Calculated properties

With HSE06, we obtain for Nb₂IrAl₃ (No. 194) an electronic density of states near the Fermi level (within about 0.4 eV) of 0.426 states/eV per atom.
Calculations on a neutral Ge vacancy in Ba3Zn4Ge2 (C2/m) (27-atom cell) with r²SCAN (remark: doubtful: the average over energy may be far from the value at the Fermi level itself, and can even change the other way) yield an electronic density of states near the Fermi level (within about 0.4 eV) of 0.607 states/eV per atom.
With mBEEF, we obtain for a bismuth substitutional on antimony (Bi_Sb) in Pd₅Cu₂Sb (No. 69) (1/4 substitution) an electronic density of states near the Fermi level (within about 0.4 eV) of 0.511 states/eV per atom.
With PBEsol, we obtain for Ge substituting for Al (9-fold site) in Ti6Rh7Al16 (Fm-3m) (1 in 16) an electronic density of states near the Fermi level (within about 0.4 eV) of 0.506 states/eV per atom.
Calculations on a cadmium substitutional on iron (Cd_Fe) (site 2 of 2) in 6H-BaFeO₃ (1/6 substitution) with r²SCAN yield an electronic density of states near the Fermi level (within about 0.4 eV) of 0.133 states/eV per atom, a spin polarisation in the vicinity of the Fermi level of 3.16 %, a net μ_spin per cell of 18 μB and a largest local magnetic moment (spin contribution) of 3.757 μB.
Calculations on a neutral vacant barium site (Va_Ba) (12-fold site) in Ba₄Nb₃O₁₀ (No. 139) (34-atom host supercell) with HSE06 yield an electronic density of states near the Fermi level (within about 0.4 eV) of 0.183 states/eV per atom.
With MVS, we obtain for ScTiIr (P31m) an electronic density of states near the Fermi level (within about 0.4 eV) of 0.937 states/eV per atom.
Calculations on an oxygen substitutional on nitrogen (O_N) in Ca₂IrInN (No. 123) (1/6 substitution) with r²SCAN yield an electronic density of states near the Fermi level (within about 0.4 eV) of 0.408 states/eV per atom.